alpha-cristobalite silicon dioxide (P4_12_12) (under 6 GPa) was studied in non-SCC DFTB (tight binding), where its minimum optical phonon frequency ω_min at the Γ point (imaginary modes negative) equals 81.37 cm⁻¹.
Within SevenNet-0 (machine-learned potential), the copper zinc oxide CuZn2O3 (Cm) is found to have a minimum optical phonon frequency ω_min at the Γ point (imaginary modes negative) of 55.07 cm⁻¹.